Simulation summary

InGaZnO4 in the amorphous phase, Zn atom (bonded to 4 O; 3.13 Å from the defect) at an O vacancy (charge +2; the missing O was bonded to 2 In and 1 Zn; nearest metals Zn at 2.0 Å, In at 2.1 Å, In at 2.3 Å, Zn at 2.7 Å and Zn at 3.1 Å) | HSE06 on r2SCAN geometries (remark: such values missed their lab check; a learned potential made the glass) | ⁶⁷Zn quadrupolar coupling constant C_Q -37.3 MHz